Calculated properties

[r2SCAN on PBEsol geometries] Al2Ti (Cmmm, No. 65), random substitution of aluminum by titanium, starting from ferromagnetic order, with defects on 9% of aluminum positions, or 6.2 out of 100 sites in the crystal (remark: this functional tends to overestimate metals' moments; relaxed without spin): average magnitude of the atomic magnetic moments = 0.05 μB, maximum absolute atomic magnetic moment = 0.96 μB
[rev-vdW-DF2] CH3CCH on Ir(100): change in zero-point energy upon adsorption = 0.06 eV, adsorbate net charge from Bader charge analysis = -0.28 e, work function change upon adsorption at one adsorbate per 1.19 nm² = -0.50 eV, highest harmonic vibrational frequency of the adsorbate = 3023 cm⁻¹
[RPBE//r2SCAN+rVV10] initially bare amorphous Al2O3, after adsorbing 0.9 HBr per nm², 1.11 nm² cell (remark: a rebuilt layer, which a real surface needn't reach; one patch of a glass that a learned potential made): surface-modification-induced change in vacuum level relative to the electrostatic potential at the slab center = 0.31 eV
[r2SCAN+rVV10] hydroxylated (001) surface of monoclinic HfO2 with 7.6 bridging OH groups per nm², surface O atom (bonded to 2 Hf, and to Mg of the adsorbate; 0.7 Å below the adsorbate-free surface's top heavy atom; one of 2 alike) beside the adsorbed product of the step O-H* + MgCp2 → O-Mg(C5H5)* + CpH, surface concentration Γ = 0.95 nm⁻² (remark: the product may have lower forms): distance from O to its nearest bonded Hf neighbour = 2.03 Å, maximum O–Hf bond length = 2.08 Å, O–Mg bond length to the adsorbate = 2.00 Å
[harmonic transition-state theory on r2SCAN+rVV10//rev-vdW-DF2] elementary step HCOOH* → COOH* + H* on (CH3)3CN-covered Mo(321) with 3.0 preadsorbed (CH3)3CN per nm², 1.67 nm² surface supercell (remark: the same calculation in rev-vdW-DF2 missed its lab check on clean surfaces' barriers; the layer rearranges into a lower form than its reference; the layer has a lower arrangement that the search missed; counts from the reactant's rearranged layer; the search may have missed a lower arrangement of the layer): base-10 logarithm of the forward reaction rate constant in s⁻¹ at 200 °C = 13.0, base-10 logarithm of the forward reaction rate constant in s⁻¹ at 300 °C = 13.1, base-10 logarithm of the forward reaction rate constant in s⁻¹ at 400 °C = 13.1, log₁₀(k_−1/s⁻¹), reverse step, per site with θ = 1 for each reacting adsorbate, T = 300 °C = 4.8
[HSE06] an O vacancy near the interface of HfO2/SiO2 on Si(110), 1.2 Å into the amorphous SiO2 from interface 1, the upper (110) face of Si against SiO2, at a site bonded to 2 Si (remark: one site in one model): total spin moment in charge state +1 = 1 μB, d_min(Si–Si) across the vacancy, q = +1 = 4.26 Å, Hirshfeld spin moment of the Si atom carrying the most spin, charge state +1 = 0.58 μB
[r2SCAN+rVV10] SiMe4 adsorbed on fluorinated bixbyite In2O3(111), with 3.4 bridging F per nm², adsorbed without dissociation, 0.56/nm² (remark: not checked against measurements): adsorption energy E_ads (negative = exothermic) = -0.71 eV
[HSE06] tetragonal rutile tin dioxide, N substituting for O paired with Ga substituting for Sn, charge -1, spin 1/2, about C2v symmetry, nucleus: Sn with 6 O at 2.04 to 2.07 Å, 4.76 Å from the atom with the most spin (remark: the isotropic part lacks core polarization): smallest-magnitude principal value of the ¹¹⁹Sn hyperfine tensor = 27.6 MHz, A(¹¹⁹Sn) principal value (middle in magnitude) = 27.7 MHz, A(¹¹⁹Sn) principal value (largest in magnitude) = 29.8 MHz
[r2SCAN] amorphous In-Ga-Zn oxide (In:Ga:Zn = 2:1:2), 91 O atoms, defect-free, quenched sample 7 (remark: not checked against measurements; a learned potential made the glass): O 1s XPS binding energy shift from the all-O average (initial-state approximation, mean of the 6 sites bonded to 2 In and 1 Ga) = 0.17 eV, O 1s XPS binding energy shift from the all-O average (initial-state approximation, mean of the 4 sites bonded to 2 In and 2 Ga) = 0.34 eV, initial-state ⟨ΔEB⟩ for O 1s (9 sites coordinated by 2 In, 1 Ga and 1 Zn, relative to ⟨EB⟩ of all O sites) = 0.12 eV, O 1s XPS binding energy shift from the all-O average (initial-state approximation, mean of the 7 sites bonded to 2 In and 1 Zn) = -0.36 eV, O 1s XPS binding energy shift from the all-O average (initial-state approximation, mean of the 8 sites bonded to 2 In and 2 Zn) = -0.27 eV, O 1s XPS binding energy shift from the all-O average (initial-state approximation, mean of the 6 sites bonded to 3 In and 1 Ga) = -0.18 eV
[RPBE//rev-vdW-DF2] C2H2* dissociation to CHC* + H* on the Ru/Si termination of CsCl-type RuSi(110), Si-precovered at 14.4 nm⁻², 0.97 nm² surface supercell (remark: the surface itself rearranges; an adsorbed state may be short-lived; the barrier may be too high, as the path starts above the reactants' lowest state; the barrier may be too low, as DFT didn't follow the whole path): transition-state energy relative to the adsorbed reactant = 1.92 eV
[HSE06] an N vacancy with added H near the interface of SiO2 on the polar faces of GaN, 1.3 Å into the GaN from interface 1, the Ga face, (0001), of GaN against SiO2 (remark: one site in one model; the passivant doesn't stay bonded at the defect; includes a wider rearrangement of the stack; its depth differs with its charge; this method missed its lab check): +4/+2 CTL relative to the GaN VBM = 1.43 eV
[HSE06 on r2SCAN geometries] In-Ga-Zn oxide (amorphous, 3:1:1 metal atomic ratio), In atom (bonded to 5 O; 4.00 Å from the defect) at an O vacancy (charge 0; the missing O was bonded to 2 In and 2 Zn; nearest metals Zn at 1.5 Å, In at 1.9 Å, In at 2.3 Å, Zn at 2.3 Å and Zn at 3.5 Å) (remark: such values missed their lab check, which had only other elements; a learned potential made the glass; it may ionize in a larger cell): ¹¹⁵In NQCC (C_Q) = 204 MHz
[r2SCAN] orthorhombic antipolar Hf0.75Zr0.25O2 (space group No. 61, Pbca) containing lanthanum on 6.25% of its cation sites and charge-balancing oxygen vacancies on 1.56% of its O sites, fully relaxed, single Hf23Zr7La2O63 SQS (remark: not checked against measurements): shortest axis of the pseudocubic unit cell = 5.045 Å, middle pseudocubic lattice parameter = 5.116 Å, longest pseudocubic lattice parameter = 5.271 Å
[r2SCAN+rVV10] NH2/NH-terminated a-Si3N4 (4.3 NH2 nm⁻², 4.3 NH nm⁻²), etch step (*N)2Si(OH)2 + H2O(g) + H2O(g) → (*N)Si(OH)3 + *NH + H2O(g) (H2O breaking the Si-N back bond, with a second H2O as the proton's relay; once the site has reacted with 1 H2O), at the Si atom initially bonded to two O (1.63, 1.66 Å) and two N (1.75, 1.79 Å), 1.75 Å bond cleaved, 1.16 nm² surface cell (remark: this method missed its lab check on barriers; its edge-sharing tetrahedra may be unusually reactive; one patch of a glass that a learned potential made; one site of one small amorphous model; the surface is metastable, as it has a lower form): activation barrier relative to the adsorbed reactants = 1.88 eV, barrier height relative to the separated reactants = 0.58 eV, energy barrier for the back reaction from the adsorbed product complex = 0.55 eV
[PBE0-D3(BJ)//ωB97X-D3(BJ)] gas-phase reaction Hf(CH3O)3Cp + SiH(OSiH3)3 → HfH(CH3O)2Cp + Si(OCH3)(OSiH3)3, second reactant: a molecular model of a hydride; surface modeled: silica (remark: not checked against measurements; DFT didn't confirm the whole path): TS enthalpy at 298 K relative to separated reactants (singlet pathway, step 1 of 2) = -10.2 kJ/mol
[HSE06] HfZrO4 (P-1), Rh on Zr's site, an ordered alloy: E_ZPL (electron capture, initial charge 0) = 3.66 eV, lattice reorganization energy λ (e⁻ capture, initial q = 0) = 0.88 eV, average phonon energy ⟨ħω⟩ for electron trapping at a defect of charge 0 = 68 meV, lower bound to the Huang-Rhys S factor for electron capture at a centre in charge state 0 = 12.8, classical barrier for electron capture by multiphonon emission at a center of charge 0 = 2.21 eV, PL band maximum ħω_max for radiative capture of a CBM electron in charge state 0 = 2.78 eV
[r2SCAN] regular Ga-O bond near the interface of Al2O3-covered Al0.25Ga0.75N(0001), 0.1 Å into the amorphous Al2O3 from interface 1, the Ga face, (0001), of Al0.25Ga0.75N against Al2O3, total charge 0, reaction: Ga-O + H2 → Ga-H + H-O (remark: one path at one site in one model; not checked against measurements): initial-state energy, EIS, with the lone neutral site and H2 in the gas phase as the energy zero = 1.75 eV, energy of the transition state with respect to the neutral site plus free H2 = 2.76 eV, FS energy referenced to the separated reactants, neutral site and gas-phase H2 = 2.30 eV
[PBE0-D3(BJ)/SMD//B3LYP-D4] the aqueous reaction H2O + C6H8O3Si (SMILES O[Si](O)(O)c1ccccc1) → Si(OH)4 + C6H6 (SMILES c1ccccc1), undissociated molecules at 1 mol/L in pure water, no explicit solvent (remark: checked against only a few measurements): change in Gibbs energy on reaction at 25 °C = -103.7 kJ/mol
[HISS] SiO2/Si0.75Ge0.25(110) interface with the Si0.75Ge0.25 strained to Si, Si dangling bond (backed by three Si, a centre of the Pb family) near the interface, 0.9 Å into the Si0.75Ge0.25 from interface 1, total charge 0, reaction: Si-H + H2O → Si-OH + H2 (remark: one path at one site in one model; not checked against measurements): energy of the initial state with respect to a lone neutral passivated site and a free H2O molecule = 0.01 eV, TS energy vs. isolated neutral passivated site + H2O(g) = 1.70 eV, relative energy of the final state (zero = neutral passivated site alone + H2O gas) = -0.33 eV
[PBE0-D3(BJ)//ωB97X-D3(BJ)] pre-reaction complex of the gas-phase ligand exchange Ta(CH3)Cl4 + Al(CH3)3 → Ta(CH3)2Cl3 + Al(CH3)2Cl, S = 0 (remark: not checked against measurements): enthalpy relative to the separated reactants at 298 K = -28.7 kJ/mol
[r2SCAN+rVV10] slab of Si0.5Ge0.5(100) with OH and H bonded to the Si and Ge atoms of each dimer, respectively, on alternating sides of the row, etch step (*Ge)2(*GeH)Si(OH) + HF(g) → (*Ge)2SiF(OH) + *GeH2 (HF breaking the Si-Ge dimer bond), fourfold-coordinated Si, initially 1.66 Å from O and 2.39/2.39/2.46 Å from its Ge neighbors, 2.46 Å bond dissociates, 1.22 nm² simulation cell (remark: one random arrangement of the alloy): ZPE correction to the activation energy from the adsorbed state = -0.12 eV, ΔZPE (separated reactants → TS) = -0.02 eV, ZPE(adsorbed reactant state) − ZPE(separated reactants) = 0.1 eV, ZPE correction to the reaction energy (separated reactants → product) = 0.03 eV
[harmonic transition-state theory on r2SCAN+rVV10//rev-vdW-DF2] step 1,3-cyclohexadiene* → cyclo[CH2CHCHCHCHCH]* + H* on Rh(111) bearing a precoverage of 3.0 PF3 per nm², 1.01 nm² cell, chd: 1,3-cyclohexadiene (remark: the same calculation in rev-vdW-DF2 missed its lab check on clean surfaces' barriers; the saddle is mainly another motion than the bond's breaking; the slab's lower magnetic state isn't used; may be too fast, as any rise to the separated fragments isn't counted): base-10 logarithm of the forward reaction rate constant in s⁻¹ at 200 °C = 9.6, base-10 logarithm of the forward reaction rate constant in s⁻¹ at 300 °C = 10.2, base-10 logarithm of the forward reaction rate constant in s⁻¹ at 400 °C = 10.7
[r2SCAN ΔSCF on r2SCAN+rVV10 geometries] non-crystalline Ta2O5 carrying 4.7 OH per nm² of surface, surface O atom (bonded to Ta, and to Ta of the adsorbate; 1.0 Å below the adsorbate-free surface's top heavy atom) beside the adsorbed product of the step O-H* + TaCl5 → O-TaCl4* + HCl, surface concentration Γ = 0.79 nm⁻² (remark: its lab check passed, but had no case like this; one small patch, and a learned potential made the glass; the surface is metastable, as it has a lower form; the product may have lower forms): O 1s binding energy (referenced to the vacuum level of the adsorbate-free surface, calibrated to one measured line) = 535.96 eV, ΔBE(O 1s) vs. the substrate peak = 0.72 eV, initial-state contribution to the substrate-referenced oxygen 1s binding-energy shift = 0.58 eV, final-state contribution to the O 1s core-level shift relative to the substrate peak = 0.14 eV
[r2SCAN on HSE06 geometries] cubic Y2O3 (Ia-3), Al on Y's site next to N on O's site, charge +2, spin 1/2, on the Y site with 6 O at a mean 2.28 Å, about C1 symmetry, nucleus: Y with 6 O at 2.19 to 2.54 Å, 3.47 Å from the atom with the most spin: Voronoi atomic spin population ρ = 0.005 electrons